Computed values

Calculations on the neutral V_{Ba} defect (site 3 of 3) in monoclinic LaBa3S4 (space group P2/c) (32-atom cell) with r²SCAN+SOC yield a DOS within ~0.4 eV of E_F of 0.242 states/eV per atom.

Calculations on trigonal HgGeTe (space group P3m1) with r2SCAN meta-GGA yield a DOS within ~0.4 eV of E_F of 0.231 states/eV per atom.